crystal & space group & functional & harmonic mean of the directional hole effective masses [m_0] & alloy formation enthalpy from the Cm parent compounds SrSnS2 and SrSnSe2 [meV/atom] \\
\hline
Sr2Sn2SeS3 & Cm & DFT-r2SCAN & 0.118 & -6.101 \\